formula & case & method & remark & result \\
\hline
oxygen vacancy in TiN(001)/a-HfO$_2$/TiN(001) stack with 5.2 extra O atoms per nm² & site coordinated to 1 Hf and 1 Ti, 2.1 Å from the electrode's surface plane at interface 1, 8.6×10¹³ cm⁻² & DFT (r2SCAN) & one site in one model; not checked against measurements & E$_{form}$ (E$_F$ = electrode Fermi level, μ referenced to molecular O$_2$) 3.62 eV; ΔE$_{scav}$ for this O taking an inner N site of the electrode, with the N displaced towards or into the interface, negative if favorable 4.10 eV; interface segregation energy of O from this site, nearer interface (negative if favourable) 1.78 eV \\
oxygen vacancy in an O-excess (1.1 nm⁻²) stack of amorphous SiO$_2$ between Ru(0001) electrodes & site coordinated to 2 Ru and 1 Si, 1.8 Å from the electrode's surface plane at interface 2, 10.5×10¹³ cm⁻² & LAK & one site in one model; not checked against measurements & E$_{form}$ (E$_F$ = electrode Fermi level, μ referenced to molecular O$_2$) 4.35 eV; energy to transfer this site's O into an inner interstitial site of the electrode (negative if energetically favourable) 5.22 eV; interface segregation energy of O from this site, nearer interface (negative if favourable) 1.48 eV \\